r²SCAN run on Ag3Au (Pmmm) finished: mean Bader charge on silver atoms = 0.10 e, mean Bader charge on gold atoms = -0.30 e
r²SCAN run on MgRuZn (Imma) finished: shear modulus G = 58.8 GPa, Young modulus = 153 GPa, transverse contraction ratio = 0.30, mass density = 6.73 g/cm3, K = 128 GPa, universal elastic anisotropy index = 0.33
r²SCAN run on YPd2Ga2 (I4/mmm) finished: yttrium 4d occupation number per atom = 1.9, occupied Y 4d band centre relative to EF = -2.41 eV, palladium 4d occupation number per atom = 9.2, occupied Pd 4d band centre relative to EF = -3.52 eV, gallium 4s occupation number per atom = 1.1, occupied Ga 4s band centre relative to EF = -7.08 eV
r²SCAN run on Y3Pd3Al2 (P63/mcm) finished: yttrium 4d occupation number per atom = 2.0, occupied Y 4d band centre relative to EF = -2.18 eV, palladium 4d occupation number per atom = 9.3, occupied Pd 4d band centre relative to EF = -3.69 eV, aluminum 3p occupation number per atom = 2.3, occupied Al 3p band centre relative to EF = -3.02 eV
r²SCAN run on SrY3S4 (Cmmm) finished: CIELAB lightness L* = 81, CIELAB a* (+ red, − green) = -1, CIE 1976 b* coordinate = 69, C* value in CIELAB color space = 69
r2SCAN+rVV10 run on FrRb2I3 (P-3m1) finished: energy offset between the first and second valence bands = 0.00 eV
r²SCAN run on Tm3Ir3Ga8 (Immm) finished: bulk elastic modulus = 114 GPa
r²SCAN run on SnV2O7 (Pa-3) finished: oxygen 2p occupation number per atom = 4.8, normalized first moment of the occupied O 2p projected density of states about the VBM = -2.02 eV